DFT results

| Formula | Symmetry | Functional | Remark | Energy of formation [eV/atom] |
|---|---|---|---|---|
| AlTi2 | #71 | PBEsol+SOC | doubtful: it includes the strain energy of another functional's geometry | -0.3 |